Calculated properties

## ordered Ta0.5Nb0.5Al3 in C2/m, +2.4% biaxial strain in the (001) plane
DFT-PBEsol results
longest Al bond length in the first coordination shell: 2.933 angstrom
strain along the (001) plane normal: -1.291 %

## Al4TeSeP2 in Fmm2, at 1.5 GPa
DFT-PBEsol results
longest Al bond length in the first coordination shell: 2.661 angstrom
relative volume variation: -3.890 %